perovskite CsCaF3, +2.25% shear strain between [110] and [001]
functional: DFT-PBEsol
energy relative to the unstrained cell: 0.692 meV/atom
shear stress: 0.528 GPa

PtNiGeSi (P21/m), +3% uniaxial strain along [010], other dimensions held
functional: DFT-PBEsol
density of states within about 0.2 eV of the Fermi level: 0.367 states/eV per atom
energy relative to the unstrained cell: 8.453 meV/atom
uniaxial stress, positive in tension: 6.153 GPa